formula, space group, functional, density of states within about 0.2 eV of the Fermi energy [states/eV per atom]
ZnSb2, Immm, MVS, 0.492